Simulation summary

We ran SevenNet-0 (machine-learned potential) on LaYCo4P4 (space group C2/m) (-1% biaxial strain in the (001) plane) and found that its energy relative to the unstrained cell is 1.817 meV/atom and its mean in-plane stress, positive in tension is -2.021 GPa. When spinel MgRh2O4 (space group Fd-3m) (+2% biaxial strain in the (111) plane, other dimensions held) is calculated with MACE-MPA-0 (machine-learned potential), the energy relative to the unstrained cell is 9.314 meV/atom and the mean in-plane stress, positive in tension is 6.145 GPa. When Zn2SnGeO6 (space group R3) (+2% biaxial strain in the (0001) plane) is calculated with SevenNet-0 (machine-learned potential), the energy relative to the unstrained cell is 9.315 meV/atom and the mean in-plane stress, positive in tension is 6.750 GPa. When hexagonal-diamond Ge (space group P63/mmc) (+3% uniaxial strain along [11-20]) is calculated with DFT-r2SCAN, the energy relative to the unstrained cell is 8.815 meV/atom and the uniaxial stress, positive in tension is 3.864 GPa. When tetragonal PbTiO3 (space group P4mm) (-0.75% uniaxial strain along [110]) is calculated with revPBE, the energy relative to the unstrained cell is 0.433 meV/atom and the uniaxial stress, positive in tension is -1.254 GPa. When InFeNP (space group Pmm2) (-3% biaxial strain in the (001) plane) is calculated with PET-OMAD-S (machine-learned potential), the energy relative to the unstrained cell is 10.26 meV/atom and the mean in-plane stress, positive in tension is -1.605 GPa. When a sheet of C (+1% uniaxial strain in its plane, at right angles to a shortest lattice vector) is calculated with GFN1-xTB (tight binding), the energy relative to the unstrained cell is 2.788 meV/atom and the uniaxial stress, positive in tension is 3.405 N/m. When Li3Co4O4F3 (space group I4/mmm) (+1% biaxial strain in the (001) plane) is calculated with PET-OMat-S (machine-learned potential), the energy relative to the unstrained cell is 1.284 meV/atom and the mean in-plane stress, positive in tension is 2.128 GPa. When TiSiC2 (space group P3m1) (+2% biaxial strain in the (0001) plane) is calculated with DFT (LDA), the energy relative to the unstrained cell is 10.90 meV/atom and the mean in-plane stress, positive in tension is 7.455 GPa. When Ga3P2N (space group Cmc21) (+1.6% uniaxial strain along [001]) is calculated with MACE-MPA-0 (machine-learned potential), the energy relative to the unstrained cell is 1.972 meV/atom and the uniaxial stress, positive in tension is 2.266 GPa. We ran PET-OMat-S+D3(BJ) (machine-learned potential) on W4Se5Te3 (space group P3m1) (-0.75% uniaxial strain along [1-100]) and found that its energy relative to the unstrained cell is 0.550 meV/atom and its uniaxial stress, positive in tension is -1.123 GPa. When Hf2ZrTiO8 (space group Cm) (+1.5% uniaxial strain along [001]) is calculated with PET-OMat-S (machine-learned potential), the energy relative to the unstrained cell is 2.368 meV/atom and the uniaxial stress, positive in tension is 3.667 GPa. When Hf3ZrSe8 (space group P2/m) (-0.75% biaxial strain in the (100) plane) is calculated with PBE+D3(BJ), the energy relative to the unstrained cell is 1.259 meV/atom and the mean in-plane stress, positive in tension is -1.062 GPa. We ran PET-MAD-S 1.6 (machine-learned potential) on Ta3TiC4 (space group Pmmm) (+1.5% uniaxial strain along [010]) and found that its energy relative to the unstrained cell is 4.004 meV/atom and its uniaxial stress, positive in tension is 7.912 GPa. We ran PET-OMAD-S (machine-learned potential) on Zr2Ti3N5 (space group C2/m) (-1.5% biaxial strain in the (001) plane) and found that its energy relative to the unstrained cell is 7.108 meV/atom and its mean in-plane stress, positive in tension is -7.512 GPa. We ran PBE+D3(BJ) on Sb4SeTe5 (space group P1) (+1% biaxial strain in the (100) plane) (remark: doubtful: it relaxed to a cell whose proportions differ from the given one's by over 8%) and found that its energy relative to the unstrained cell is 1.340 meV/atom and its mean in-plane stress, positive in tension is 0.715 GPa. When AuIn4 (space group Ccce) (-2% biaxial strain in the (010) plane) is calculated with vdW-DF2 (remark: doubtful), the energy relative to the unstrained cell is 3.099 meV/atom. We ran PET-OMAD-S (machine-learned potential) on tantalum(V) oxide (space group Pmmn) (+1.5% uniaxial strain along [010], other dimensions held) (remark: doubtful) and found that its energy relative to the unstrained cell is 3.512 meV/atom and its uniaxial stress, positive in tension is 5.381 GPa. When Ta6AgAl (space group Pm-3) (+0.75% biaxial strain in the (001) plane) is calculated with EAM (force field), the energy relative to the unstrained cell is 1.996 meV/atom and the mean in-plane stress, positive in tension is 2.268 GPa. When TiMoCo6 (space group P-6m2) (+2.4% biaxial strain in the (0001) plane, other dimensions held) is calculated with DFT-r2SCAN (remark: doubtful), the energy relative to the unstrained cell is 23.90 meV/atom. We ran EAM (force field) on MgAl (space group R-3m) (+1% uniaxial strain along [1-100]) and found that its energy relative to the unstrained cell is 0.305 meV/atom and its uniaxial stress, positive in tension is 0.506 GPa. We ran DFT-PBEsol on KAlTe2 (space group I4/mcm) (-1% biaxial strain in the (001) plane) and found that its energy relative to the unstrained cell is 0.934 meV/atom and its mean in-plane stress, positive in tension is -0.473 GPa. When willemite-II silicon nitride (+3% biaxial strain in the (111) plane) is calculated with MACE-MPA-0 (machine-learned potential), the energy relative to the unstrained cell is 31.56 meV/atom and the mean in-plane stress, positive in tension is 16.43 GPa. When LaNi2P2 (space group I4/mmm) (+2.4% shear strain between [110] and [001]) is calculated with MACE-MPA-0 (machine-learned potential), the energy relative to the unstrained cell is 2.262 meV/atom and the shear stress is 1.978 GPa. When D019 trititanium aluminide (+1% uniaxial strain along [0001], other dimensions held) is calculated with r2SCAN+rVV10, the energy relative to the unstrained cell is 1.139 meV/atom and the uniaxial stress, positive in tension is 2.258 GPa. When Hf2Zr3O10 (space group R-3m) (-3% uniaxial strain along [0001], other dimensions held) is calculated with PET-MAD-S 1.6 (machine-learned potential), the energy relative to the unstrained cell is 11.96 meV/atom and the uniaxial stress, positive in tension is -12.21 GPa. We ran DFT-r2SCAN on rock-salt CdS (space group Fm-3m) (+1.5% biaxial strain in the (001) plane) and found that its energy relative to the unstrained cell is 3.484 meV/atom and its mean in-plane stress, positive in tension is 2.015 GPa. We ran PW91 on wurtzite SiGe (-0.75% uniaxial strain along [1-100]) and found that its energy relative to the unstrained cell is 0.597 meV/atom and its uniaxial stress, positive in tension is -1.098 GPa. We ran DFT-r2SCAN on CaCu5-type YCu5 (-1% biaxial strain in the (0001) plane) and found that its energy relative to the unstrained cell is 2.290 meV/atom and its mean in-plane stress, positive in tension is -2.045 GPa. We ran SevenNet-0+D3(BJ) (machine-learned potential) on TaNbO5 (space group Pm) (+2.4% biaxial strain in the (010) plane) and found that its energy relative to the unstrained cell is 18.74 meV/atom and its mean in-plane stress, positive in tension is 7.452 GPa. We ran PET-OMat-S (machine-learned potential) on V3BiSb (space group R-3m) (+1% biaxial strain in the (0001) plane) and found that its energy relative to the unstrained cell is 1.208 meV/atom and its mean in-plane stress, positive in tension is 1.137 GPa. When Sc6InN7 (space group R-3m) (+4.5% biaxial strain in the (0001) plane, other dimensions held) is calculated with PET-MAD-S 1.6 (machine-learned potential), the energy relative to the unstrained cell is 64.92 meV/atom and the mean in-plane stress, positive in tension is 18.24 GPa.